rearranged NH2/NH-terminated amorphous Si3N4 after adsorption of 6.9 HF/nm², 1.16 nm² surface cell | r2SCAN+rVV10 (remark: a rebuilt layer, which a real surface needn't reach; one patch of a glass that a learned potential made; the starting surface has a lower form) | conduction band edge of the slab's upper half on the absolute (vacuum) scale: -1.01 eV